Calculated properties

SnPbSi2Ge4 (Cm) by RPBE → enthalpy of mixing ΔH_mix from the Cm end members SnSiGe2 and PbSiGe2 3.551 meV/atom